Computed values

Al5As3Sb2 (R3m), on the lattice of Ga5As3Sb2; DFT (PBEsol); softest optical mode frequency at q = 0 (negative if unstable) 39.11 cm⁻¹
Sr2AgZn (No. 123); DFT (PBEsol) (remark: without LO-TO splitting); highest optical phonon frequency at Γ 122 cm⁻¹
Cs2Na2HfTe4 (No. 21); r²SCAN+D3(BJ) (remark: without LO-TO splitting); highest optical phonon frequency at Γ 228 cm⁻¹
CaYAgSe3 (No. 63); DFT (LDA) (remark: doubtful: it includes the strain energy of another functional's geometry); formation energy per atom -1.47 eV per atom
fcc Cu, +2% axial strain along [110] at fixed cross-section; DFT (PBEsol); calculated band gap 0.00 eV [experiment: unstrained Cu (Fm-3m): band gap 0 eV (a metal, no gap)]
ordered Li3As0.5P0.5 (No. 187); HSE12s; calculated E_g^dir 2.744 eV
Mo2W5 (R-3m); hybrid DFT (HSE06); near-Fermi-level density of states (DOS, window half-width ≈ 0.2 eV) 0.341 states/eV per atom
ordered InSb0.75P0.25 (No. 8), +2% axial strain along [001] at fixed cross-section; SevenNet-l3i5 (machine-learned potential); energy relative to the unstrained structure 2.728 meV per atom; applied uniaxial stress (σ > 0 for tension) 1.284 GPa
BePb2SSe2 (No. 164); DFT (PBEsol) (remark: without LO-TO splitting); highest optical phonon frequency at Γ 313 cm⁻¹
In4GaN2Sb3 (No. 160); TM (remark: doubtful: it includes the strain energy of another functional's geometry); formation energy per atom 0.26 eV per atom
AlIn3N4 (P-43m); RPA@r²SCAN; mixing enthalpy with respect to F-43m AlN and F-43m InN 35.23 meV per atom
Y2NBi (P4/nmm), +1% biaxial strain in the (110) plane; hybrid DFT (HSE06); energy relative to the unstrained structure 2.670 meV per atom; mean in-plane stress σ_∥ (positive = tensile) 1.791 GPa
ordered HfSnSe2.5S1.5 (No. 8); HSE06+D3(BJ); m_h* (harmonic average over directions) 0.593 m_e; mixing enthalpy with respect to P3m1 HfSnS4 and P3m1 HfSnSe4 -3.039 meV per atom
MgO (No. 136); PBEsol0; calculated E_g^dir 5.755 eV [experiment: MgO (Fm-3m): band gap 7.6 eV]
Nb2Ru (P-3m1), at 8 GPa; HISS; V/N 15.6 Å³/atom
Ba2Mn2FeCoP4 (No. 21), at a pressure of 3 GPa; PBEsol+DMFT; calculated band gap 0.00 eV